Simulation summary

Q: What does HSE06-D3(BJ)//r²SCAN+rVV10 with a ωB97M-V cluster correction give for the etch step (*Si)3SiH + Br2(g) → (*Si)2SiHBr + *SiBr (Br2 breaking the Si-Si back bond) on mono-H-terminated Si(111), one H per top-layer Si (simulation cell with a 1.15 nm² cross-section parallel to the surface) (remark: not checked against measurements)?
A: The adsorption energy before reaction (negative if bound) is -0.18 eV.

Q: What does r²SCAN+rVV10 give for the etch step (*O)3Si(OH) + HF(g) → (*O)3SiF + H2O(g) (HF replacing OH) on amorphous SiO2 with an OH coverage of 4.1 nm⁻² (starting geometry around one Si atom: Si-O bonds of 1.59, 1.61, 1.64 and 1.65 Å, in a cell of 1.45 nm²) (remark: not checked against measurements; one patch of a glass that a learned potential made; one site of one small amorphous model; the surface is metastable, as it has a lower form)?
A: The adsorption energy before reaction (negative if bound) is -0.74 eV, the reaction energy (from the separated reactants to the separated products) is -0.16 eV, the reaction energy (from the separated reactants to the separated products, at the best site found) is -0.30 eV, the reaction energy (from the separated reactants to the adsorbed products, before desorption) is -0.87 eV and the desorption energy of the gaseous product is 0.71 eV.